the gas-phase dissociative ionization e⁻ + Sb(OH) → Sb + OH⁺ + 2 e⁻ by PBE0-D3(BJ)//ωB97X-D3(BJ) (remark: not checked against measurements) → thermochemical threshold energy at 0 K 15.95 eV
gas-phase ion-pair dissociation e⁻ + GaCl<sub>2</sub>Br → GaClBr⁺ + Cl⁻ + e⁻ by PBE0-D3(BJ)//ωB97X-D3(BJ) (remark: not checked against measurements) → thermochemical threshold energy at 0 K 8.50 eV